First-principles data

At the r2SCAN+SOC level, NbCoSr₂O₆ (Fm-3m, No. 225) (remark: doubtful) shows an electron effective mass of 0.53 mₑ.

According to HSE06, CdH12TeO9 (R3) (at 3 GPa) has a volumetric strain of -8.425 %.